| compound | space group | case | functional | remark | result |
|---|---|---|---|---|---|
| Hf1 Pb1 S3 | R3c | biaxial ε∥ = -0.8%, (0001) plane | PET-OMat-S (machine-learned potential) | - | energy relative to the unstrained cell 1.203 meV/atom; mean in-plane stress, positive in tension -0.987 GPa |
| La1 Mo1 O4 | I4_1/a | - | r²SCAN | doubtful | mean electron mass 2.21 electron masses |